monolayer SnO on Zn(0001) by r²SCAN+rVV10 -> energy per unit area to separate the interface into unrelaxed slabs 0.421 J m-2, out-of-plane spacing between the 2D layer and the electrode 3.161 Å, contact work function 4.307 eV, sheet-induced vacuum level shift -0.573 eV
crystalline AuPt/a-ZrO₂ stack, interfacial oxygen 2 nm⁻² by r²SCAN with HSE06 band edges (remark: a learned potential made the glass; doubtful) -> p-type barrier height 2.179 eV
F-43m SiC(110) on P-3m1 MgI2(0001) by r²SCAN+rVV10 with HSE06 band edges -> valence band discontinuity ΔEv (positive if higher in SiC) 0.35 eV, conduction band discontinuity ΔEc (positive if higher in SiC) -1.56 eV
Cu₂SnTe₃ (121)/trigonal La₂O₃ (01-11) by r²SCAN+rVV10 (remark: this method failed a lab check: work of separation) -> work per unit area to separate the interface into two free surfaces 0.64 J m-2
Pr₂O₂Se (01-11)/GaTe (20-1) by r²SCAN+rVV10 -> work per unit area to separate the interface into two free surfaces 0.32 J m-2, closest atomic contact across the interface 3.24 Å, interfacial dipole shift 0.05 eV
InAs/a-B₀.₆Ga₀.₄O₁.₅ interface by r²SCAN (remark: a learned potential made the glass; this method failed its lab check) -> gate dielectric density 2.919 g/cm^3, high-frequency dielectric constant of the insulator 2.429
TbTe (100)/Ga₂AsP (100) [zincblende (110)] by r²SCAN+rVV10 -> closest atomic contact across the interface 2.70 Å, interfacial dipole shift -1.12 eV
CaF₂ (111)/YF₃ (101) by r²SCAN+rVV10 -> work per unit area to separate the interface into two free surfaces 0.87 J m-2, closest atomic contact across the interface 2.21 Å, interfacial dipole shift -0.60 eV
YOF (0001)–Zn (0001) interface by r²SCAN+rVV10 -> vertical distance across the interface 2.74 Å
Tl₃La/a-HfO₂ stack by r²SCAN with HSE06 band edges (remark: a learned potential made the glass; doubtful) -> p-type barrier height 4.473 eV
PbWO₄ (101)–Ir (111) interface by r²SCAN+rVV10 with HSE06 band edges -> n-type barrier height 2.29 eV
Cu (111)/Pr₂O₂S (0001) by r²SCAN+rVV10 -> closest atomic contact across the interface 2.11 Å, interfacial dipole shift 1.63 eV
Amm2 KNbO3(100) on Fm-3m PbS(100) by r²SCAN+rVV10 with HSE06 band edges -> valence band discontinuity ΔEv (positive if higher in KNbO₃) -3.05 eV
TiPtSn (110)/Ca₂Nb₂O₇ (110) by r²SCAN+rVV10 with HSE06 band edges -> valence band discontinuity ΔEv (positive if higher in TiPtSn) 2.20 eV, conduction band discontinuity ΔEc (positive if higher in TiPtSn) 0.48 eV
Cm InGa3N4(010) [wurtzite (11-20)] on Fddd Ag2SeO4(001) by r²SCAN+rVV10 -> work per unit area to separate the interface into two free surfaces 1.26 J m-2, closest atomic contact across the interface 1.94 Å, interfacial dipole shift -0.29 eV
Co₃V/a-HfO₂ stack by r²SCAN (remark: a learned potential made the glass; this method failed a lab check: effective work function on HfO₂) -> effective work function of the metal on the dielectric 4.070 eV